Computed values

Compound	Symmetry	Functional	Calculated direct gap Eg,dir [eV]
AuCl3	P21/c, no. 14	B3LYP	2.881
KSbTe2	R3m	r2SCAN	1.430